Calculated properties

| Formula | System | Functional | Remark | log₁₀(r(TiN(100))/r(SiO$_2$)), T = 150 °C | log₁₀(r(TiN(100))/r(SiO$_2$)), T = 250 °C | log₁₀(r(TiN(100))/r(SiO$_2$)), T = 350 °C |
|---|---|---|---|---|---|---|
| bare TiN(100) surface versus an amorphous SiO$_2$ surface with 4.1 OH per nm² | initial uptake of bis(cyclopentadienyl)ruthenium after the inhibitor pyridine (100 Pa; a full layer wherever it stays), under 10 Pa of precursor | transition-state theory on rev-vdW-DF2//r²SCAN+rVV10 (no better than guessing on published processes) | this method missed its lab check on sticking probabilities; first steps on ideal surfaces, not a film's selectivity; one patch of a glass that a learned potential made; the slab has a lower form; this approach missed its lab check on selectivity; uptake on TiN(100) may be too low | -28.5 | -23.9 | -20.6 |